r2SCAN+rVV10 predicts that NaAs (P21/c) has an elastic shear modulus of 16 GPa and a Young's modulus (Y) of 42 GPa.
DFT (r2SCAN) gives the (100) surface plane of CoAlGeO5 (Cc, monoclinic) (no spin) (remark: may be polar) an E_surf of 1.94 J/m^2.
DFT (r2SCAN) gives Co3AlSi4 (R-3m, rhombohedral) an atomic volume of 12.2 Å3/atom.
DFT (r2SCAN) predicts that the (10-10) surface plane of ScCuBe3Zn (P-6m2, hexagonal) has an E_surf of 1.82 J/m^2.
DFT-PBEsol predicts that LiSr2(SO4)2(OH) (P3_1, trigonal) has a magnetization M of 0.00 Bohr magnetons per atom.
DFT (r2SCAN) gives the (11-20) surface of K3Pd8Hg (P3m1) an E_surf of 0.75 J/m^2.
DFT (r2SCAN) predicts that Hf3Sn7O20 (P2/m, monoclinic) has a compression modulus of 212 GPa.
a search for surface states (r2SCAN) gives Ba2Al(PO4)2(OH) (P2_1/m, monoclinic) a calculated extension of empty surface states into the gap from the conduction band edge of 0.62 eV, a calculated in-gap extent of occupied surface states above the bulk VBM of 0.91 eV and a calculated energy range of the band gap covered by surface states of 1.53 eV.
r2SCAN+rVV10 predicts that KCuIn2S4 (R3m, rhombohedral) has a magnetization M of 0.00 Bohr magnetons per atom.
rev-vdW-DF2 gives InO(NO3) (P-1, triclinic) a formation energy of -0.85 eV per atom.
DFT (r2SCAN) predicts that K2Ti2O5 (C2/m, monoclinic) has a magnetization M of 0.00 Bohr magnetons per atom.
DFT (r2SCAN) gives the (20-25) surface plane of AgMg26Se26At (R3m, rhombohedral) (remark: may be polar) an E_surf of 0.66 J/m^2.